- rock-salt zirconium carbide, +2% strain along [111], no Poisson relaxation: GGA-PBEsol lowest Γ-point phonon frequency excluding acoustic modes (imaginary reported as negative) 417.9 cm⁻¹
- scandium indium aluminum nitride (Sc₃InAl₂N₆) (#156): r²SCAN lowest Γ-point phonon frequency excluding acoustic modes (imaginary reported as negative) 94.45 cm⁻¹, mean κ_lat (T = 300 K) 7.760 W/m-K, κ_lat ⊥ c at room temperature 8.365 W/m-K, average κ_L at room temperature (isotopically pure) 7.766 W/m-K
- HfTiSi (I4/mmm): HSE06 lowest Γ-point phonon frequency excluding acoustic modes (imaginary reported as negative) 107.6 cm⁻¹
- intermetallic Pt₂AgAu₅ (#139), -3% strain applied along the [110] axis: r²SCAN lowest Γ-point phonon frequency excluding acoustic modes (imaginary reported as negative) 49.86 cm⁻¹
- ordered In₀.₅Al₀.₅P₀.₅As₀.₅ (#160), (0001) plane strained biaxially by +1%: GGA-PBEsol lowest Γ-point phonon frequency excluding acoustic modes (imaginary reported as negative) 60.68 cm⁻¹, mean κ_lat (T = 300 K) 30.87 W/m-K, κ_lat ⊥ c at room temperature 33.45 W/m-K, lattice thermal conductivity κ_L along c at room temperature 25.73 W/m-K, average κ_L at room temperature (isotopically pure) 30.97 W/m-K
- intermetallic Hf₂RhCu₃ (#99): HSE06 lowest Γ-point phonon frequency excluding acoustic modes (imaginary reported as negative) 75.42 cm⁻¹
- LiHg2TlSe2S2 (C2): MACE-MPA-0 (machine-learned potential) lowest Γ-point phonon frequency excluding acoustic modes (imaginary reported as negative) 23.15 cm⁻¹
- hafnium titanium molybdenum nitride (HfTi₄MoN₆) (#123): PET-OMAD-S (machine-learned potential) lowest Γ-point phonon frequency excluding acoustic modes (imaginary reported as negative) -109.3 cm⁻¹
- cubic nitrogen dioxide: LDA lowest Γ-point phonon frequency excluding acoustic modes (imaginary reported as negative) 56.00 cm⁻¹
- intermetallic La₂AgMg (#38), cell parameters taken from Sr₂AgMg: GGA-PBEsol lowest Γ-point phonon frequency excluding acoustic modes (imaginary reported as negative) 46.84 cm⁻¹
- SrPbCd₂O₂S₂ (#156), cell parameters taken from SrPbZn₂O₂S₂: r2SCAN+rVV10 lowest Γ-point phonon frequency excluding acoustic modes (imaginary reported as negative) 29.97 cm⁻¹
- Li₃TeH (#221): GGA-PBEsol lowest Γ-point phonon frequency excluding acoustic modes (imaginary reported as negative) 192.5 cm⁻¹, average high-frequency dielectric constant 6.518, orientationally averaged refractive index in the long-wavelength limit 2.553, birefringence (n_e − n_o) 0.000
- intermetallic Pt₄Pd₆LiAg (#139): MACE-MPA-0 (machine-learned potential) lowest Γ-point phonon frequency excluding acoustic modes (imaginary reported as negative) 51.52 cm⁻¹
- Cu4Al3 (Immm): GGA-PBEsol lowest Γ-point phonon frequency excluding acoustic modes (imaginary reported as negative) 113.1 cm⁻¹
- ordered TiPtS₁.₅Se₂.₅ (#6), +2.25% strain along [001], no Poisson relaxation: r2SCAN+D3(BJ) lowest Γ-point phonon frequency excluding acoustic modes (imaginary reported as negative) -66.39 cm⁻¹
- intermetallic TiIn₃ (#139): WC lowest Γ-point phonon frequency excluding acoustic modes (imaginary reported as negative) 81.66 cm⁻¹
- Al5As2Sb3 (R3m): r²SCAN lowest Γ-point phonon frequency excluding acoustic modes (imaginary reported as negative) 42.15 cm⁻¹
- Pt3Al (Pm-3m), -2.25% uniaxial strain along [111], other dimensions held: MACE-MPA-0 (machine-learned potential) lowest Γ-point phonon frequency excluding acoustic modes (imaginary reported as negative) 97.12 cm⁻¹
- ordered Cd₀.₈Zn₀.₂Se₀.₂Te₀.₈ (#119), (001) plane strained biaxially by -1.5%: GGA-PBEsol lowest Γ-point phonon frequency excluding acoustic modes (imaginary reported as negative) 28.19 cm⁻¹
- corundum-type V2O3 (R-3c), -3.6% biaxial strain in the (10-10) plane, other dimensions held: GGA-PBEsol (remark: doubtful) lowest Γ-point phonon frequency excluding acoustic modes (imaginary reported as negative) 217.3 cm⁻¹
- Ni3Sn (P63/mmc): r²SCAN lowest Γ-point phonon frequency excluding acoustic modes (imaginary reported as negative) 102.4 cm⁻¹
- Ag2GeSSe2 (Cmc21): GGA-PBEsol lowest Γ-point phonon frequency excluding acoustic modes (imaginary reported as negative) 26.63 cm⁻¹
- CdAl₄As₄Se (#160): GGA-PBEsol lowest Γ-point phonon frequency excluding acoustic modes (imaginary reported as negative) 35.06 cm⁻¹, average high-frequency dielectric constant 9.240, orientationally averaged refractive index in the long-wavelength limit 3.040, birefringence (n_e − n_o) 0.045
- copper nitride (#221), (001) plane strained biaxially by +2.25%: PET-OMat-S (machine-learned potential) lowest Γ-point phonon frequency excluding acoustic modes (imaginary reported as negative) 92.15 cm⁻¹
- In₃AlNAs₃ (#8): GGA-PBEsol lowest Γ-point phonon frequency excluding acoustic modes (imaginary reported as negative) 36.87 cm⁻¹
- iron aluminum vanadium silicide (Fe₆Al₃VSi₂) (#65), +1.6% strain applied along the [001] axis: r²SCAN lowest Γ-point phonon frequency excluding acoustic modes (imaginary reported as negative) 196.8 cm⁻¹
- ordered CdS₀.₂₅Se₀.₂₅Te₀.₅ (#160): LDA lowest Γ-point phonon frequency excluding acoustic modes (imaginary reported as negative) 23.02 cm⁻¹
- YAuSSe (#35): r²SCAN lowest Γ-point phonon frequency excluding acoustic modes (imaginary reported as negative) -32.63 cm⁻¹
- B2PAs (Pmc21), +2.4% biaxial strain in the (001) plane: PET-OMat-S (machine-learned potential) lowest Γ-point phonon frequency excluding acoustic modes (imaginary reported as negative) 139.9 cm⁻¹
- BeMn4Se2Te3 (Cm): HSE06 (remark: not the ground state) lowest Γ-point phonon frequency excluding acoustic modes (imaginary reported as negative) 37.20 cm⁻¹
- copper silver cobalt bromide (CuAgCoBr₄) (#82): HSE06 lowest Γ-point phonon frequency excluding acoustic modes (imaginary reported as negative) 36.48 cm⁻¹
- WRh3 (Pm-3m): AM05 lowest Γ-point phonon frequency excluding acoustic modes (imaginary reported as negative) 103.2 cm⁻¹